Simulation summary

Crystal & Space group & System & Theory & Remark & Interatomic distance r(Nb–O) to the 6th closest O atom [angstrom] & k$_{stretch}$(Nb–O) for the 6th nearest O [eV/Å²] \\
\hline
indium gallium zinc oxide & R3m & niobium on the indium site, ordered model, q = +2 & hybrid DFT (HSE06) & its small supercell probably lowers the symmetry & 2.07 & 1.9 \\